First-principles data

HSE06@PBE run on sodium platinum iodide Na2PtI6 (Fm-3m) finished: calculated band gap = 0.90 eV
PBE run on GeHfO3 (Pm-3m) finished: calculated band gap = 1.40 eV
LDA run on gallium aluminum arsenide GaAl3As4 (P-4m2) finished: calculated band gap = 1.48 eV [observed: Ga0.25Al0.75As (alloy, F-43m): band gap 2.0 eV (300 K, indirect, Schottky barrier photoresponse)]
PBE run on Ti-W compound TiW (Cmmm), uniaxial strain ε = +2.4% along [001] finished: calculated band gap = 0.00 eV